First-principles data

Compound; Space group; Case; Functional; Remark; Highest phonon wavenumber at q = 0 (without LO–TO splitting) [cm-1]
S4 Sc2 Sn1; #166; in the Sc₂GeS₄ lattice; r2SCAN+D3(BJ); without LO-TO splitting; 381